Computed values

| compound | system | functional | remark | adsorption energy (negative if bound) [eV] |
|---|---|---|---|---|
| SiH2(NHtBu)2 adsorbed on Si(111), with one CH3 on each top Si atom | coverage 0.65 per nm², intact | rev-vdW-DF2//r²SCAN+rVV10 | not checked against measurements | -0.47 |
| Si(OEt)4 adsorbed on bare α-quartz SiO2(0001), closed by siloxane bridges | coverage 0.70 per nm², intact | RPBE-D3//r²SCAN+rVV10 | not checked against measurements | -0.74 |